wurtzite Al0.75Y0.25N(0001) film sandwiched between Ta-terminated TaN(111) electrodes under short-circuit conditions, 8 cation planes thick, ordered alloy with zigzag chains of the rarer cation, rock-salt TaN strained to fit the film, abrupt single-domain model by r2SCAN+rVV10 (remark: the same calculation in HSE06 missed its lab check; the electrode is strained by up to 7.8%; an electrode reconstructed) -> electron barrier (interface that the polarization points away from) 1.03 eV, electron barrier (interface that the polarization points toward) 1.42 eV, hole barrier (interface that the polarization points away from) 2.26 eV, hole barrier (interface that the polarization points toward) 1.87 eV
clean Mo(110), etch step CHF3(g) → CHF2 (on 3 Mo) + F (on 3 Mo) (CHF3 breaking its C-F bond), 1.12 nm² cell by r2SCAN+rVV10 -> zero-point correction to the activation barrier (from the adsorbed state) -0.10 eV, zero-point correction to the transition-state energy (relative to the separated reactants) -0.09 eV, zero-point correction to the adsorption energy before reaction 0.01 eV, zero-point correction to the reaction energy (from the separated reactants to the product) -0.10 eV
gaseous AlMe3(PH3), name: trimethyl(phosphine)aluminium by CCSD(T)//ωB97X-D3(BJ) (remark: not checked against measurements; the ion is at best metastable; a dipole-bound anion wouldn't show in this basis) -> adiabatic electron affinity -0.19 eV
layer of adsorbed NH on the Si-terminated PtSi(011) slab (axes labelled so that b < a < c), 1.58 nm² cell by r2SCAN+rVV10//rev-vdW-DF2 (remark: not checked against measurements; the surface itself rearranges; may be far too high, as forms that rebuild the surface were set aside) -> mean formation energy per adsorbate (10.1 per nm², against NH3(g) and H2(g)) 0.21 eV, mean formation energy per adsorbate (13.3 per nm², against NH3(g) and H2(g)) 0.46 eV